The B-Cu pair (B(Si)–Cu(i)) in diamond cubic silicon [Fd-3m] (charge state 0, C_3v symmetry) was studied in RPBE at r²SCAN's lattice (remark: further local modes may be missing), where its shortest defect bond length d_B-Si from a single-k-point calculation in the 64-site supercell equals 2.071 angstrom.